r2SCAN+U shifted to the HSE06 gap predicts that orthorhombic KMn4(PO4)3 (space group Pnma) has an a-axis refractive index at 589 nm of 1.66, a refractive index at 589 nm for light polarized along b of 1.67 and a refractive index nc at 589 nm of 1.66.